Crystal & Space group & Case & Method & Remark & Result \\
\hline
ordered LaAs$_{0.2}$P$_{0.6}$Sb$_{0.2}$ & Cm & - & MACE-MPA-0 (machine-learned potential) & - & bulk modulus 62 GPa \\
BaCdOPo & P6$_{3}$mc & (11$\bar{2}$0) face, t$_{film}$ = 11.1 Å & hybrid DFT (HSE06) & - & average nearest-neighbor distance ⟨d$_{NN}$⟩ 2.380 Å; film thickness measured between the outermost atomic centers 10.14 Å; minimum nearest-neighbour distance 2.080 Å \\
CaLaFeSnO6 & Pc & Cl substituting for O (site 6 of 6), 1 in 24 & r2SCAN+rVV10 & not the ground state & theoretical largest gap near E$_{F}$ 1.298 eV; theoretical occupied-unoccupied gap 0.000 eV \\
Ti$_{2}$PSe$_{2}$ & R$\bar{3}$m & atomically thin sheet, 2L & DFT (LDA) & - & WF 5.54 eV \\
InGaS3 & Cmc21 & sheet, 1 layer & HLE17 & - & ionization potential (IP) 8.48 eV \\
CdZnSiO$_{4}$ & Cm & - & DFT-PBEsol & - & theoretical largest gap near E$_{F}$ 1.310 eV; theoretical occupied-unoccupied gap 1.310 eV \\
ordered Sn$_{0.25}$Ge$_{0.75}$ & I$\bar{4}$2d & - & DFT (r2SCAN) & - & DOS near E$_{F}$ (about ±0.4 eV) 0.036 states/eV per atom \\
ordered BeSe$_{0.5}$Te$_{0.5}$ & I$\bar{4}$2d & S substitutional on Se (SSe), 1/16 substitution & DFT (r2SCAN) & - & substitution energy E$_{sub}$ -0.39 eV \\
HgZn$_{2}$Te$_{3}$ & Cm & - & hybrid DFT (HSE06) & - & theoretical largest gap near E$_{F}$ 1.304 eV; theoretical occupied-unoccupied gap 1.304 eV \\
InGaAl2N4 & I-42m & neutral Ga-on-Al antisite, 32-atom cell & hybrid DFT (HSE06) & - & theoretical largest gap near E$_{F}$ 3.058 eV; theoretical occupied-unoccupied gap 3.058 eV \\
Mg$_{2}$Ga & P6$_{3}$/mmc & (0001) face, t$_{film}$ = 7.2 Å & hybrid DFT (HSE06) & doubtful: it includes the strain energy of another functional's geometry & specific surface energy 0.61 J m-2 \\
TiNiAl$_{5}$ & R3m & Cd substitutional on Al (CdAl) (site 5 of 5), 1/20 substitution & optB86b-vdW & - & DOS near E$_{F}$ (about ±0.4 eV) 0.549 states/eV per atom \\
MgZn3S2Se2 & Pmm2 & - & DFT-PBEsol & - & V/N 21.6 Å³ per atom \\
antiperovskite La$_{3}$AlN & Pm$\bar{3}$m & Ge substitutional on Al (GeAl), 1/8 substitution & DFT (r2SCAN) & - & substitution energy E$_{sub}$ -0.85 eV \\
MoRu$_{6}$Al$_{5}$ & Immm & (0 0 1) face, t$_{film}$ = 19.0 Å & HISS & - & DOS near E$_{F}$ (about ±0.2 eV) 0.294 states/eV per atom \\
Sc2AuAg3 & P4mm & Zr substituting for Sc (next to 9 Ag and 1 Au), 1 in 8 & PET-OMAD-S (machine-learned potential) & - & substitution energy E$_{sub}$ 0.65 eV \\
purple plague (AuAl2) & Fm-3m & Cu substituting for Al, 1 in 32 & vdW-DF3-opt1 & doubtful & DOS near E$_{F}$ (about ±0.4 eV) 0.348 states/eV per atom \\
WMoSi$_{3}$C$_{5}$ & R3m & - & DFT (r2SCAN) & - & a-axis length 3.098 Å; c-axis length 41.02 Å \\
LaRhGe$_{2}$ & Cmcm & (0 0 1) face, t$_{film}$ = 6.5 Å & r2SCAN+D3(BJ)-ATM & - & WF 3.89 eV \\
Sb$_{4}$O$_{5}$Cl$_{2}$ & P2$_{1}$/c & Te substitutional on Cl (TeCl), 1/8 substitution & r2SCAN+D3(BJ) & - & net spin magnetic moment per cell 1 μB; maximum local spin moment 0.430 μB \\
TaVN & P3m1 & neutral N interstitial, 27-atom cell & PBEsol+DMFT & - & largest screened d-shell local moment in the paramagnetic phase 0.222 μB; largest equal-time local magnetic moment of any d shell 1.822 μB \\
tetragonal AsLi$_{2}$Se$_{4}$Tl & I$\bar{4}$2m & - & AM05 & - & formation energy from the elements -0.55 eV/atom \\
Sc5GeS4 & I4/m & (001) surface, 10.4 Å film & r2SCAN+D3(BJ)-ATM & - & theoretical E$_{g}$ 0.00 eV \\
Y$_{6}$Al$_{2}$N & Fm$\bar{3}$m & (1 1 1) face, t$_{film}$ = 16.4 Å & r2SCAN+SOC & doubtful: it includes the strain energy of another functional's geometry & specific surface energy 1.10 J m-2 \\